First-principles data

With PW91, we obtain for a two-dimensional crystal of MoW3S2Se6 (remark: doubtful) an ionization potential of 5.19 eV.
Calculations on HfSSe in P2/m, No. 10 (biaxially strained by +3% in the (100) plane) with rev-vdW-DF2 yield an energy relative to the unstrained cell of 19.34 meV/atom and a mean in-plane stress, positive in tension of 4.167 GPa.
Calculations on SnSi4C in P3m1, No. 156 (biaxially strained by -0.8% in the (0001) plane) with MACE-MPA-0 (machine-learned potential) (remark: doubtful: it relaxed to a cell whose proportions differ from the given one's by over 8%) yield an energy relative to the unstrained cell of 0.219 meV/atom and a mean in-plane stress, positive in tension of -0.215 GPa.
With DFT-PBE, we obtain for Ta3NbP4 in Pmm2, No. 25 a computed band gap of 0.00 eV.
As measured, CdS (P63mc) has a band gap of 2.4 eV (greenockite). With PBE0@PBE, we obtain for greenockite (cadmium sulphide) a computed band gap of 2.83 eV.
With WC, we obtain for FePdSi4 in R-3m, No. 166 a density of states within about 0.2 eV of the Fermi level of 0.337 states/eV per atom.
Calculations on CSi3 in Pmma with DFT-PBEsol yield a density of states within about 0.2 eV of the Fermi level of 0.147 states/eV per atom.
Calculations on GeSi2 in P-3m1 (+2.4% uniaxial strain along [1-100]) with GW (G0W0@PBE) yield a computed smallest direct gap of 1.467 eV.